Computed values

- FeRb4Se4 (P4_2/nmc): r²SCAN+rVV10 total magnetic moment per atom 0.44 μB per atom
- Na3LaPu2Se6 (C2/m): r²SCAN+rVV10 total magnetic moment per atom 0.83 μB per atom
- AgC2F6O6S2 (P-1): r²SCAN+rVV10 total magnetic moment per atom 0.00 μB per atom
- BiO4Pu (I4_1/amd): r²SCAN+U total magnetic moment per atom 0.53 μB per atom
- Mn2O14P4Sr (P-1): r²SCAN+U total magnetic moment per atom 0.00 μB per atom
- Ba3CoO9Sn2 (P-3m1): r²SCAN+U total magnetic moment per atom 0.00 μB per atom
- O4Rb2Tc (Pnma): r²SCAN total magnetic moment per atom 0.14 μB per atom
- Li2CrF6 (P21/c): r²SCAN+U total magnetic moment per atom 0.22 μB per atom
- RbVF4·2H2O (C2/c): r²SCAN+U total magnetic moment per atom 0.17 μB per atom
- Fe5Si (Cmmm): r²SCAN total magnetic moment per atom 2.09 μB per atom
- NNa3O9P3V (P2_13): r²SCAN+U total magnetic moment per atom 0.12 μB per atom
- Ru5Ta6V (Cmmm): r²SCAN total magnetic moment per atom 0.04 μB per atom
- CoHf5Sn3 (P6_3/mcm): r²SCAN total magnetic moment per atom 0.08 μB per atom
- CdMnTeO6 (P-31c): r²SCAN+U total magnetic moment per atom 0.33 μB per atom
- Au6Mn2Rh (C2/m): r²SCAN total magnetic moment per atom 0.00 μB per atom
- α-Cr2O4Sr: r²SCAN+U total magnetic moment per atom 0.00 μB per atom
- Ba3NiO9Ta2 (P-3m1): r²SCAN+U total magnetic moment per atom 0.00 μB per atom
- Fe5Rh (C2/m): r²SCAN total magnetic moment per atom 2.46 μB per atom
- Cu4F8Rb (C2/m): r²SCAN+U total magnetic moment per atom 0.23 μB per atom
- FeMg30O32Sr (P4/mmm): r²SCAN+U total magnetic moment per atom 0.06 μB per atom
- MnMoRh2 (I4/mmm): r²SCAN total magnetic moment per atom 0.00 μB per atom
- Ba2Cu2O6Pt (Cm): r²SCAN+U total magnetic moment per atom 0.00 μB per atom
- FeGa2La (Cmcm): r²SCAN total magnetic moment per atom 0.00 μB per atom
- CeI4Sr (C2/c): r²SCAN+U total magnetic moment per atom 0.00 μB per atom
- MgZr (Pmmn): r²SCAN total magnetic moment per atom 0.00 μB per atom
- AlIrMnTi (I-4m2): r²SCAN total magnetic moment per atom 0.00 μB per atom
- Cs3KO8Ru2 (P-3m1): r²SCAN total magnetic moment per atom 0.00 μB per atom
- F3Mn2O (Pnma): r²SCAN+U total magnetic moment per atom 1.50 μB per atom
- S5SrU2 (P2_1/c): r²SCAN total magnetic moment per atom 0.50 μB per atom
- MnPt2Zn (Pmmm): r²SCAN total magnetic moment per atom 0.00 μB per atom
- B2Co3O6 (P2_12_12): r²SCAN+U total magnetic moment per atom 0.00 μB per atom
- Hf6Co5Ru (Immm): r²SCAN total magnetic moment per atom 0.42 μB per atom